Calculated properties

Compound, System, Theory, Result
gas-phase ligand exchange Ru(acac)2(CO)2 + Si2H6 → RuH(acac)(CO)2 + CH3C(O)CHC(CH3)OSiH2SiH3, acac: acetylacetonate, ωB97X-D3(BJ), length of the reacting Ru–O bond in the first reactant 2.05 Å; Mayer bond index for the Ru-O bond that reacts in the first reactant 0.96; Hirshfeld partial charge on the Ru atom of the first reactant 0.45 e; length of the reacting Si–H bond in the second reactant 1.49 Å; Mayer bond order (MBO) of the reactive Si–H bond in the second reactant 0.95; Hirshfeld atomic charge of Si at the reaction center in reactant 2 0.2 e
gas-phase oxygen transfer Ru(C2H5)Cp(CO) + N2O → RuO(C2H5)Cp(CO) + N2, -, ωB97X-D3(BJ), length of the newly formed Ru–O bond in the first product 1.78 Å; Mayer's bond order for the new ruthenium-oxygen bond in the first-listed product 1.49; Hirshfeld stockholder charge on the first product's ruthenium atom 0.46 e